DFT results

Crystal; System; Theory; Remark; Result
Se replacing a dangling-bond N atom whose three back-bonds go to Ga, near the SiO2/GaN interface on the polar faces of GaN; 1.0 Å into the GaN from interface 2, the N face, (000-1), of GaN against SiO2; TASK; "one site in one model; one charge is only metastable; the same calculation in HSE06 missed its lab check"; transition level above valence band of GaN (+1/0) -0.25 eV
gallium dangling bond back-bonded to three N atoms with an S atom added, near the interface of Si3N4 on the polar faces of GaN; 0.6 Å into the GaN from interface 1, the Ga face, (0001), of GaN against Si3N4; r²SCAN; "one site in one model; the glass itself may hold the carrier; a lower structure may be missing; the passivant also bonds to other atoms; its rebonding leaves an atom further out short of a bond; the same calculation in HSE06 missed its lab check"; transition level above valence band of GaN (+2/+1) 0.36 eV
nitrogen vacancy near the Al2SiO5/GaN(0001) interface; 3.5 Å into the GaN from interface 2, the N face, (000-1), of GaN against Al2SiO5, at a site bonded to 4 Ga; r²SCAN; "one site in one model; one charge is only metastable; the same calculation in HSE06 missed its lab check"; "transition level above valence band of GaN (+1/0) 2.60 eV; transition level above valence band of GaN (+1/-1) 2.56 eV; transition level above valence band of GaN (0/-1) 2.52 eV"